Calculated properties

- bare amorphous Al2O3, C atom (bonded to 3 H and N; one of 2 alike) of intact adsorbed HNMe2, coverage 0.90 per nm²: r²SCAN on r²SCAN+rVV10 geometries (remark: one small patch, and a learned potential made the glass) Q_Bader of C (ground state) 0.28 e, final-state Bader charge of C, including the core-hole charge -0.78 e, screening electrons gained by the adsorbate with the core hole (Bader count, which overstates charge transfer) 0.10, initial-state C 1s CLS range over like atoms (max − min) 0.07 eV